Computed values

[RPBE] MnCrRhCo (space group P4/mmm), 2 + 2 superlattice (remark: doubtful: it includes the strain energy of another functional's geometry): E_f = 0.04 eV per atom
[PBE+D3(BJ)] ordered In0.5Ga0.5S0.5Se0.5, two-dimensional (2D) nanosheet, two layers, parallel, Se over a hollow (remark: doubtful): electron affinity (EA) = 4.93 eV
[PBEsol] tetragonal ordered EuSe0.25S0.25Te0.5 (space group P4/mmm), 1 + 1 superlattice: volume = 28.9 Å^3/atom
[PBEsol] rhombohedral YRbF4 (space group R-3m): a-axis lattice constant = 3.991 Å, cell length c = 21.78 Å, calculated density = 4.151 g/cm³, mean nearest-neighbor separation = 2.308 Å, average distance between Rb and its 6 nearest neighbours = 2.745 Å
[r2SCAN] cubic Mg3Sb2P4 (space group P-43m): a-axis lattice constant = 6.126 Å, calculated density = 3.180 g/cm³, mean nearest-neighbor separation = 2.637 Å, average distance between P and its 5 nearest neighbours = 2.647 Å
[PBE+D3(BJ)] WS2, two-dimensional (2D) nanosheet, two layers, parallel, S over S: electron affinity (EA) = 3.86 eV
[r2SCAN] monoclinic PtIrMo4Nb2 (space group Pm): volume = 16.0 Å^3/atom
[MACE-MPA-0 (machine-learned potential)] monoclinic ordered NiGe0.5Si0.5 (space group P2_1/m): E_f = -0.41 eV per atom